DFT results

At the r2SCAN+rVV10 level, montroydite (HgO) (-1.5% uniaxial strain parallel to [100]) shows an energy relative to the unstrained cell of 1.049 meV/atom and a uniaxial stress, positive in tension of -1.342 GPa.
According to PET-MAD-S 1.6+D3(BJ) (machine-learned potential), C6F4I2 (space group P21/c) (-1% biaxial strain in the (001) plane) has an energy relative to the unstrained cell of 0.060 meV/atom and a mean in-plane stress, positive in tension of 0.002 GPa.